Simulation summary

| Crystal | System | Functional | Remark | ¹⁷O quadrupolar coupling constant C_Q [MHz] | Asymmetry η<sub>Q</sub> of the quadrupole coupling tensor |
|---|---|---|---|---|---|
| amorphous InGaZnO4 of low density (5.24 g/cm³) | O atom (bonded to 1 In and 2 Ga; 3.70 Å from the defect) at an O vacancy (charge +2; the missing O was bonded to 2 In and 1 Zn; nearest metals In at 2.0 Å, In at 2.1 Å, Zn at 2.3 Å, Ga at 3.1 Å and Zn at 3.2 Å) | r2SCAN meta-GGA | such values missed their lab check; a learned potential made the glass; includes a lasting rearrangement of the glass | 3.51 | 0.15 |